Calculated properties

Task: estimate the DFT (r2SCAN) result for TlAlGe2O6 (I41/a).
Answer: K0 47 GPa

Task: estimate the Boltzmann equation in the hybrid HSE06 result for Ca2CuTeO6 (No. 2) (temperature: 300).
Answer: HSE06 mean relative line width of the phonon modes at 300 K from the Peierls-Boltzmann equation 2.65 % and coherence (tunnelling) conductivity normalised to total κL at 300 K (HSE06 + BTE) 14.55 %